{"compound": "a free-standing (112) film of 6 cation layers cut from anatase (I41/amd) TiO2", "system": "with 1 HCl taken up on each face per 29 Å² cell", "method": "one-shot HSE06 on r²SCAN+rVV10 orbitals and geometries", "remark": "not checked against measurements; sensitive to the arrangement of H; one-shot gaps come out too wide in this compound; the k-mesh can miss a band edge", "electron affinity (mean of both faces) [eV]": 5.11, "calculated band gap (counting any surface states) [eV]": 4.10}
{"compound": "a free-standing (-111) film of 5 cation layers cut from monoclinic (P21/c) ZrO2", "system": "with 3 H2O taken up on each face per 44 Å² cell", "method": "one-shot HSE06 on r²SCAN+rVV10 orbitals and geometries", "remark": "not checked against measurements; sensitive to the arrangement of H; the k-mesh can miss a band edge", "electron affinity (from the bulk band edge, mean of both faces) [eV]": 1.63}
{"compound": "a free-standing (111) film of 4 cation layers cut from polar orthorhombic (Pca21) HfO2", "system": "polar axis c, with 1 × (F⁻ added on the positive face and O replaced by F on the negative face) per 45 Å² cell", "method": "HSE06 on r²SCAN+rVV10 geometries", "remark": "not checked against measurements; the k-mesh can miss a band edge", "electron affinity (from the bulk band edge, polarization's positive face) [eV]": 2.56, "electron affinity (from the bulk band edge, polarization's negative face) [eV]": 1.90}
{"compound": "Pca2_1 Hf0.5Zr0.5O2 (100) slab in vacuum (6 cation layers)", "system": "adsorbate-free, polar along c, Hf and Zr ordered in alternate layers", "method": "r²SCAN+rVV10", "remark": "not checked against measurements; the k-mesh can miss a band edge", "electron affinity (from the bulk band edge, polarization's positive face) [eV]": 3.30, "electron affinity (from the bulk band edge, polarization's negative face) [eV]": 3.50}